La2S3 (space group Pnma); r²SCAN+rVV10; elastic constant C11 136 GPa; elastic constant C12 47.4 GPa; elastic constant C13 58.0 GPa; elastic constant C22 137 GPa; elastic constant C23 51.6 GPa; elastic constant C33 96.4 GPa
NaCuMgSe2 (space group P2/c); r²SCAN + SOC; hole-band spin splitting 0.00 meV; valence-band spin-splitting strength αv 0.00 eV Å; spin-orbit-induced spin splitting in the conduction band 0.00 meV; spin-splitting parameter α of the conduction band 0.00 eV Å